First-principles data

Within optPBE-vdW, V₆PtAl [Pm3̄, No. 200] is found to have a formation energy of -0.3 eV/atom.
Within OFR2, ScAgCuIn [F-43m] is found to have a formation energy of -0.3 eV/atom.